Simulation summary

We ran DFT-PBE on BiNaCs2I6 in P4/mmm, no. 123 (P4/mmm order with 33% unlike pairs) and found that its volume is 50.7 Å³/atom.

We ran MACE-MPA-0 (machine-learned potential) on Ti2PdAg in Pmm2 and found that its volume is 16.3 Å³/atom.

When TaWHfC3 in P-3m1, no. 164 (at 15 GPa) is calculated with DFT (r2SCAN), the volume is 10.8 Å³/atom.

We ran EAM (force field) on Pb4Pd in Ccce, no. 68 (-0.5% uniaxial strain along [010]) and found that its volume is 28.9 Å³/atom.